DFT results

According to PBEsol on HSE06 geometries, La on Zr's site in monoclinic ZrO2 (P21/c) (charge 0, spin 1/2, about C1 symmetry, nucleus: Zr with 7 O at 2.06 to 2.26 Å, 6.83 Å from the atom with the most spin) (remark: a lower, rearranged state exists) has a ⁹¹Zr quadrupole coupling constant C<sub>Q</sub> of -21.8 MHz and a Voronoi atomic spin population ρ of 0.000 electrons.